At the GW (G0W0 from r2SCAN) level, monoclinic Cs2Cd2SSe2 (space group C2/m) (-2% biaxial strain in the (100) plane) shows a calculated band-gap energy of 2.69 eV.